First-principles data

DFT (PBEsol) predicts that lead tin oxide (PbSnO3) (P4mm, #99) has a lowest zone-center optical phonon frequency (negative if imaginary) of -63.25 cm-1 and a ⟨ε_∞⟩ of 5.922.